DFT results

| Crystal | Symmetry | System | Functional | Remark | E_surf [J/m2] |
|---|---|---|---|---|---|
| ZrTa8Nb2 | C2/m | (001) surface, 14.3 Å film | HSE06 | doubtful: it includes the strain energy of another functional's geometry | 2.63 |
| trigonal Co2PtTe6 | P-31m | (11-20) slab, 10.0 Å thick film | HSE06 | doubtful: it includes the strain energy of another functional's geometry | 0.81 |
| CoPt2Cu4 | Immm | (100) surface, 6.7 Å film | r²SCAN+rVV10 | doubtful: it includes the strain energy of another functional's geometry | 2.26 |
| hexagonal MgPdGa | P-62m | (10-10) slab, 21.3 Å thick film | SOGGA | doubtful: it includes the strain energy of another functional's geometry | 1.27 |
| tetragonal HfPtPdCu | I-4m2 | (100) slab, 7.9 Å thick film | r²SCAN+SOC | - | 2.24 |
| RuAl2 | Fddd | (010) surface, 6.0 Å film | MACE-MPA-0 (machine-learned potential) | - | 2.01 |
| K3InBr4 | I4/mmm | (100) surface, 9.8 Å film | HSE06 | - | 0.09 |
| ScGaN2 | Cm | (010) surface, 5.1 Å film | r2SCAN | - | 1.59 |
| cubic TaWCr2 | Fm-3m | (110) slab, 8.6 Å thick film | rev-vdW-DF2 | doubtful: it includes the strain energy of another functional's geometry | 3.33 |
| orthorhombic Sc2SbSe | Pnma | (001) slab, 13.4 Å thick film | r²SCAN+SOC | doubtful: it includes the strain energy of another functional's geometry | 1.34 |
| Ti2Ta2NbRu5 | P4/mmm | (101) surface, 12.0 Å film | PBEsol | - | 3.03 |
| tetragonal MoPt5Cu4 | P4/mmm | (110) slab, 7.8 Å thick film | HSE06 | doubtful: it includes the strain energy of another functional's geometry | 2.02 |
| orthorhombic Ta2NbC3 | Cmcm | (001) slab, 4.4 Å thick film | LDA | doubtful: it includes the strain energy of another functional's geometry | 2.28 |
| YbMgGe | Pnma | (100) surface, 3.6 Å film | SevenNet-l3i5 (machine-learned potential) | - | 0.72 |
| trigonal Co2Si3 | P-3m1 | (0001) slab, 9.3 Å thick film | PBEsol+SOC | doubtful: it includes the strain energy of another functional's geometry | 1.77 |
| Ag4Al | I4/m | (110) surface, 9.0 Å film | r²SCAN+D4 | - | 1.38 |
| tetragonal Al3B2As5 | I-4m2 | (100) slab, 7.4 Å thick film | LDA | doubtful: it includes the strain energy of another functional's geometry | 0.98 |
| rhombohedral LiDySe2 | R-3m | (11-20) slab, 4.0 Å thick film | SevenNet-l3i5 (machine-learned potential) | - | 0.57 |
| orthorhombic NaO | Immm | (010) slab, 14.5 Å thick film | PBEsol | - | 0.50 |
| Sc2FeAl4Ge2 | I4/mmm | (001) surface, 9.4 Å film | TM | - | 1.04 |
| Fe4Al3 | I4/mmm | (001) surface, 9.8 Å film | r2SCAN | - | 1.19 |
| Al2PSb | R3m | (11-20) surface, 10.3 Å film | HSE06 | - | 0.60 |
| cubic RuFeRhGa | F-43m | (110) slab, 4.2 Å thick film | SevenNet-0 (machine-learned potential) | - | 1.66 |
| trigonal Nb4V2Mo3 | P-3m1 | (10-10) slab, 15.5 Å thick film | PET-OMat-S (machine-learned potential) | - | 2.49 |